Simulation summary

tetragonal LaRhGa4SiGe (P4mm); DFT-LDA; computed E_g: 0.00 eV
ZrWMoS6, neutral S vacancy (next to 2 Mo and 1 W) in a sheet, 27-atom cell; hybrid DFT (HSE06) (remark: doubtful); computed largest energy gap near the Fermi level: 0.495 eV
trigonal InSn2Te3 (P-3m1), (11-20) face, 6.6 Å film; hybrid DFT (HSE06); work function: 4.53 eV
Ca2LaAg2Ge2, (11-20) slab, about 11 Å thick (on the ordered crystal's own axes), with Cu for the outermost Ag; HSEsol; density of states within about 0.2 eV of the Fermi energy: 0.353 states/eV per atom
monoclinic Y6ZnSe5 (C2/m), (0 1 0) face, 12.1 Å film; hybrid DFT (HSE06); density of states within about 0.2 eV of the Fermi energy: 0.374 states/eV per atom
perovskite RbCuF3 (I4/mcm), (1 0 0) face, 8.8 Å film; HISS; density of states within about 0.2 eV of the Fermi energy: 0.169 states/eV per atom
monoclinic AgInSn (P2/m), neutral In vacancy, 24-atom cell, from the pure elements; DFT (r2SCAN); energy of formation: 0.65 eV
Mg6RhPt (C2/m); MS0; density of states within about 0.4 eV of the Fermi energy: 0.328 states/eV per atom